Computed values

Crystal; Symmetry; Case; Method; Remark; Surface energy [J/m²]
Ba3Pd2Ga2; Immm; (010) surface, 9.8 Å film; hybrid DFT (HSE06); doubtful: it includes the strain energy of another functional's geometry; 0.6
Pt₆Co₇(101̄1) slab; R3̄m; film 4.0 angstroms in thickness; PBEsol+SOC; doubtful: it includes the strain energy of another functional's geometry; 2.2